{"compound": "RbK₃Cu₂As₂", "space_group": "Pm, monoclinic", "system": "neutral Rb vacancy (V(Rb)), 32 atoms/cell", "method": "HSE", "calculated maximum bandgap in the neighbourhood of the Fermi energy [eV]": 1.337, "calculated E_gap (HOMO-LUMO) [eV]": 0.000, "largest on-site spin moment [Bohr magnetons]": 0.190}
{"compound": "CdZn5S4Te2", "space_group": "P3m1", "system": "Se substituting for Te (site 1 of 2), 1 in 8", "method": "r²SCAN", "calculated maximum bandgap in the neighbourhood of the Fermi energy [eV]": 0.721, "calculated E_gap (HOMO-LUMO) [eV]": 0.721}
{"compound": "LiCN", "space_group": "Pnma, orthorhombic", "method": "TASK", "calculated maximum bandgap in the neighbourhood of the Fermi energy [eV]": 7.115, "calculated E_gap (HOMO-LUMO) [eV]": 7.115}
{"compound": "Be₁₆PO₁₅", "space_group": "Cm, monoclinic", "method": "r2SCAN0", "calculated maximum bandgap in the neighbourhood of the Fermi energy [eV]": 4.278, "calculated E_gap (HOMO-LUMO) [eV]": 3.071, "largest on-site spin moment [Bohr magnetons]": 0.360}
{"compound": "Zn2SeTe", "space_group": "P3m1", "method": "r2SCAN0", "calculated maximum bandgap in the neighbourhood of the Fermi energy [eV]": 2.398, "calculated E_gap (HOMO-LUMO) [eV]": 2.398, "measured": "ZnSe0.5Te0.5 (alloy, F-43m): band gap = 2.12 eV"}
{"compound": "Sb₄STe₅", "system": "2D slab", "method": "TASK", "calculated maximum bandgap in the neighbourhood of the Fermi energy [eV]": 1.119, "calculated E_gap (HOMO-LUMO) [eV]": 1.119}
{"compound": "HP-Bi₂O₃", "method": "HSE", "calculated maximum bandgap in the neighbourhood of the Fermi energy [eV]": 2.738, "calculated E_gap (HOMO-LUMO) [eV]": 2.738, "measured": "Bi2O3 (α, monoclinic, P21/c): band gap = 2.8 eV"}
{"compound": "Zr₃GeO₈", "space_group": "I4̄2m, tetragonal", "system": "Te replacing Zr (Te(Zr)) (8-fold site), substitution level 1/6", "method": "r²SCAN", "calculated maximum bandgap in the neighbourhood of the Fermi energy [eV]": 3.430, "calculated E_gap (HOMO-LUMO) [eV]": 3.430}